rev-vdW-DF2 run on atomic W adsorbed on Si-terminated tetragonal WSi2(112) precovered with 14.5 Si per nm², 1.24 nm² cell (remark: an adsorbed state may be short-lived; the search may have missed a lower arrangement of the layer) finished: minimum bond length from adsorbed-species tungsten to surface silicon = 2.48 Å